- Sb in place of one Al atom 4.1 Å below the Al/Co-terminated CoAl(110) surface: RPBE on rescaled rev-vdW-DF2 geometries (remark: the same calculation in rev-vdW-DF2 missed its lab check on pure metals) E_form(Sb_Al) with respect to SbH3(g) − 3/2 H2(g) and solid Al 1.10 eV
- Al in place of one Si atom 4.9 Å below the Ni/Si-terminated NiSi(111) surface, axes b < a < c: RPBE on rescaled rev-vdW-DF2 geometries (remark: the same calculation in rev-vdW-DF2 missed its lab check on pure metals) Al_Si defect formation energy with chemical potentials from solid Al and solid Si -0.10 eV
- Al/Ru-terminated RuAl(110) with one Ru atom 4.2 Å below the surface replaced by Pt: rev-vdW-DF2 (remark: this method missed its lab check on pure metals) Pt_Ru defect formation energy with chemical potentials from solid Pt and solid Ru -1.33 eV
- one aluminum atom incorporated on the niobium sublattice of NbSi2 at 1.2 Å below the silicon-terminated (10-12) face: r²SCAN+rVV10 on rescaled rev-vdW-DF2 geometries (remark: the same calculation in rev-vdW-DF2 missed its lab check on pure metals) Al_Nb defect formation energy with chemical potentials from solid Al and solid Nb 1.71 eV, energy change on moving the impurity to this site from an equivalent site 4.1 Å below the surface -1.59 eV
- substitutional Ge at a top-layer Si site of the Si-terminated tetragonal MoSi2(112) surface: r²SCAN+rVV10 on rescaled rev-vdW-DF2 geometries (remark: the same calculation in rev-vdW-DF2 missed its lab check on pure metals) Ge_Si defect formation energy with chemical potentials from solid Ge and solid Si -0.10 eV, energy change on moving the impurity to this site from an equivalent site 4.4 Å below the surface -0.70 eV
- Zn substituting for one Si atom in the topmost atomic layer of Si-terminated C54 TiSi2(111), axes a < b < c: BEEF-vdW on rescaled rev-vdW-DF2 geometries (remark: the same calculation in rev-vdW-DF2 missed its lab check on pure metals; the clean surface is partly reconstructed) Zn_Si defect formation energy with chemical potentials from solid Zn and solid Si 0.32 eV, energy change on moving the impurity to this site from an equivalent site 4.4 Å below the surface -0.63 eV
- Cl in place of one N atom 2.4 Å below the N-terminated ε-TaN(10-11) surface: r²SCAN+rVV10 on rescaled rev-vdW-DF2 geometries (remark: the same calculation in rev-vdW-DF2 missed its lab check on pure metals; metastable, as the impurity lies over 1 eV lower away from the site) substitution energy (Cl taken from gaseous HCl minus ½ H2, N returned to gaseous NH3 minus 3/2 H2) 5.56 eV, energy change on moving the impurity to this site from an equivalent site 4.8 Å below the surface -0.33 eV
- one phosphorus atom incorporated on the platinum sublattice of PtSi at 4.0 Å below the silicon-terminated (011) face, axes b < a < c: BEEF-vdW on rescaled rev-vdW-DF2 geometries (remark: the same calculation in rev-vdW-DF2 missed its lab check on pure metals) E_form(P_Pt) with respect to PH3(g) − 3/2 H2(g) and solid Pt 2.37 eV
- substitutional P impurity at a lattice site 4.4 Å beneath the (110) surface of W: BEEF-vdW on rescaled rev-vdW-DF2 geometries (remark: the same calculation in rev-vdW-DF2 missed its lab check on pure metals) E_form(P_W) with respect to PH3(g) − 3/2 H2(g) and solid W 1.20 eV
- Si-terminated tetragonal WSi2(112) surface with one Si atom at 2.5 Å depth replaced by Cu: RPBE on rescaled rev-vdW-DF2 geometries (remark: the same calculation in rev-vdW-DF2 missed its lab check on pure metals) Cu_Si defect formation energy with chemical potentials from solid Cu and solid Si 1.24 eV, energy change on moving the impurity to this site from an equivalent site 4.4 Å below the surface -0.30 eV
- Si-terminated NiSi2(111) with one Si atom in the surface plane replaced by Nb, Nb relaxes off the site: RPBE on rescaled rev-vdW-DF2 geometries (remark: the same calculation in rev-vdW-DF2 missed its lab check on pure metals) Nb_Si defect formation energy with chemical potentials from solid Nb and solid Si 0.24 eV, energy change on moving the impurity to this site from an equivalent site 4.6 Å below the surface -0.36 eV
- substitutional S impurity at a lattice site 2.2 Å beneath the (110) surface of Nb: r²SCAN+rVV10 on rescaled rev-vdW-DF2 geometries (remark: the same calculation in rev-vdW-DF2 missed its lab check on pure metals; a whole plane shifted sideways, so it may depend on the slab's size) formation energy of substitutional S on the Nb site relative to H2S(g) − H2(g) and Nb(s) -0.58 eV, energy change on moving the impurity to this site from an equivalent site 4.6 Å below the surface 0.05 eV
- Al in place of one Mo atom 4.4 Å below the Mo(110) surface: RPBE on rescaled rev-vdW-DF2 geometries (remark: the same calculation in rev-vdW-DF2 missed its lab check on pure metals) Al_Mo defect formation energy with chemical potentials from solid Al and solid Mo -0.57 eV
- Al/Ir-terminated IrAl(110) with one Ir atom 0.3 Å below the surface replaced by Pt: rev-vdW-DF2 (remark: this method missed its lab check on pure metals) Pt_Ir defect formation energy with chemical potentials from solid Pt and solid Ir -0.66 eV, energy change on moving the impurity to this site from an equivalent site 4.4 Å below the surface -0.84 eV
- one platinum atom replacing titanium at a lattice site 4.2 Å below the terminating aluminum layer of the gamma-phase TiAl (110) surface, indices of the four-atom cell: BEEF-vdW on rescaled rev-vdW-DF2 geometries (remark: the same calculation in rev-vdW-DF2 missed its lab check on pure metals) Pt_Ti defect formation energy with chemical potentials from solid Pt and solid Ti -0.77 eV
- B in place of one Rh atom in the top plane of the Rh(111) surface, B relaxes off the site: rev-vdW-DF2 (remark: this method missed its lab check on pure metals) E_form(B_Rh) with respect to BH3(g) − 3/2 H2(g) and solid Rh -0.61 eV, energy change on moving the impurity to this site from an equivalent site 4.3 Å below the surface -0.84 eV
- Si in place of one Mo atom 2.4 Å below the Si-terminated Mo3Si(110) surface: BEEF-vdW on rescaled rev-vdW-DF2 geometries (remark: the same calculation in rev-vdW-DF2 missed its lab check on pure metals) Si_Mo defect formation energy with chemical potentials from solid Si and solid Mo 0.94 eV, energy change on moving the impurity to this site from an equivalent site 4.1 Å below the surface -0.10 eV
- Mo in place of one Ta atom 1.3 Å below the Al-terminated Al3Ta(110) surface: r²SCAN+rVV10 on rescaled rev-vdW-DF2 geometries (remark: the same calculation in rev-vdW-DF2 missed its lab check on pure metals) Mo_Ta defect formation energy with chemical potentials from solid Mo and solid Ta 0.17 eV, energy change on moving the impurity to this site from an equivalent site 4.0 Å below the surface 0.17 eV
- Al/Ni-terminated NiAl(110) with one Ni atom 2.1 Å below the surface replaced by Ga: r²SCAN+rVV10 on rescaled rev-vdW-DF2 geometries (remark: the same calculation in rev-vdW-DF2 missed its lab check on pure metals) formation energy of substitutional Ga on the Ni site relative to GaH3(g) − 3/2 H2(g) and ferromagnetic Ni(s) -0.07 eV, energy change on moving the impurity to this site from an equivalent site 4.2 Å below the surface -0.43 eV
- one Ag atom filling a single Co vacancy 0.9 Å beneath the Co/Si-terminated (100) facet of CoSi, Ag relaxes off the site: RPBE on rescaled rev-vdW-DF2 geometries (remark: the same calculation in rev-vdW-DF2 missed its lab check on pure metals; the clean slab may be magnetic) substitution energy ΔE_sub (Ag source: solid Ag, Co sink: bulk ferromagnetic Co) 1.18 eV
- substitutional Br impurity at a lattice site 2.2 Å beneath the (111) surface of Ir: r²SCAN+rVV10 on rescaled rev-vdW-DF2 geometries (remark: the same calculation in rev-vdW-DF2 missed its lab check on pure metals) Br_Ir defect formation energy with chemical potentials fixed by gas-phase HBr minus ½ H2 for Br and the elemental solid for Ir 4.78 eV, energy change on moving the impurity to this site from an equivalent site 4.4 Å below the surface -0.44 eV
- Ti in place of one Ni atom in the top plane of the ferromagnetic Ni(100) surface: RPBE on rescaled rev-vdW-DF2 geometries (remark: the same calculation in rev-vdW-DF2 missed its lab check on pure metals) substitution energy ΔE_sub (Ti source: solid Ti, Ni sink: bulk ferromagnetic Ni) -1.31 eV, energy change on moving the impurity to this site from an equivalent site 5.2 Å below the surface 0.11 eV
- one O atom filling a single Si vacancy 5.1 Å beneath the Si/Ti-terminated (0001) facet of Ti5Si3, O relaxes off the site: RPBE on rescaled rev-vdW-DF2 geometries (remark: the same calculation in rev-vdW-DF2 missed its lab check on pure metals) formation energy of substitutional O on the Si site relative to H2O(g) − H2(g) and Si(s) 1.78 eV
- N in place of one Cu atom in the top plane of the Cu(110) surface, N relaxes off the site: r²SCAN+rVV10 on rescaled rev-vdW-DF2 geometries (remark: the same calculation in rev-vdW-DF2 missed its lab check on pure metals) E_form(N_Cu) with respect to NH3(g) − 3/2 H2(g) and solid Cu 2.41 eV, energy change on moving the impurity to this site from an equivalent site 3.7 Å below the surface -1.31 eV